Calculated properties

compound & symmetry & system & theory & remark & electron affinity [eV] & experimental value \\
\hline
AlBaF6Li (11-20) & P312 & t_film = 7.7 Å & SCAN+rVV10 & - & 1.40 & - \\
gamma-MnO2 (001) & C2/m & t_film = 15.0 Å & r2SCAN+rVV10 & not the ground state & 7.03 & MnO2 (β, P42/mnm): electron affinity 5.29 eV (pyrolytic, n-type, high vacuum after heat treatment) \\
Ga4S2SeTe & - & substitutional antimony impurity at the selenium site in a sheet, 1/4 substitution & GGA-PBEsol & doubtful & 5.24 & - \\
CoGeTe & Pbca & (001) surface, 11.0 Å film & HISS+SOC & - & 4.38 & - \\
Bi2Sb2Sc2Te9 & - & two-dimensional (2D) nanosheet & MS1 & - & 4.16 & - \\
CdCu2SSe3Si (010) & Cm & t_film = 11.9 Å & GGA-PBEsol & - & 4.34 & - \\
Cl2CoO8 & R-3 & two-dimensional (2D) nanosheet, 1 monolayer & HSE & - & 4.38 & - \\
PbTe2 (001) & Pnnm & t_film = 9.5 Å & HSE & - & 3.69 & - \\
AsBiGa2 (110) & I-42d & t_film = 10.6 Å & r²SCAN & - & 3.95 & - \\
CuGdO2 (11-20) & R-3m & t_film = 7.2 Å & HSE & - & 1.40 & - \\
scheelite-type F4LiSc (001) & - & t_film = 12.5 Å & LDA & - & 3.40 & - \\
BiS2Sb3Te4 & Pm & two-dimensional (2D) nanosheet, 1 monolayer & LDA & doubtful & 4.52 & - \\
ordered Cs0.2Rb0.8Br (110) & I4/mmm & t_film = 13.9 Å & HSE & - & 1.24 & - \\
Sb2Te3 & P-3m1 & two-dimensional (2D) nanosheet, 1 monolayer & SCAN+rVV10 & - & 4.32 & - \\
ordered AlP0.4Sb0.6 (100) & Imm2 & t_film = 6.2 Å & r²SCAN & - & 4.92 & - \\
BiO6Pb2Sc (010) & P2_1/c & t_film = 11.7 Å & GGA-PBEsol & - & 4.91 & - \\
BiGeLiTe3 (11-20) & P3m1 & t_film = 8.5 Å & LAK & - & 3.60 & - \\
beta-Ge3N4 (0001) & P6_3/m & t_film = 7.7 Å & HSE & - & 4.47 & - \\
K2PRb (110) & Fm-3m & t_film = 8.4 Å & GGA-PBEsol & - & 2.45 & - \\
MgCdZn3Te5 & R3m & (11-20) surface, 4.4 Å film & vdW-DF2 & - & 3.66 & - \\
BInSb2 (11-20) & P3m1 & t_film = 6.1 Å & r2SCAN+D3(BJ) & - & 3.87 & - \\
Co2CuF8Sr (010) & Cmmm & t_film = 10.8 Å & HISS & - & 4.44 & - \\
PtSSe & P-3m1 & two-dimensional (2D) nanosheet, 4 monolayers & r2SCAN+rVV10 & - & 5.26 & - \\
AlGa2O6Sc (001) & C2/c & t_film = 7.7 Å & r²SCAN & - & 3.66 & - \\
HfO4V (010) & P2/c & t_film = 5.1 Å & HSE & - & 4.34 & - \\
AuCl2K (11-20) & P6_3/mmc & t_film = 9.9 Å & HSE & - & 2.06 & - \\
wurtzite-derived BeN2Si (100) & - & t_film = 12.4 Å & SCAN & - & 3.12 & - \\
Hg2STe2Zn (100) & I-4m2 & t_film = 4.3 Å & mBEEF & - & 4.27 & - \\
CaCdCs2I6 (10-10) & P-3m1 & t_film = 21.4 Å & GGA-PBEsol & - & 3.09 & - \\
AlGeP (11-20) & P3m1 & t_film = 3.9 Å & LDA & - & 4.22 & - \\
SrGe2P2 & R-3m & sheet, 2 layers & BEEF-vdW & - & 3.99 & - \\
ordered Li2S0.5Se0.5 (101) & P4/mmm & t_film = 10.0 Å & HSE & - & 1.05 & - \\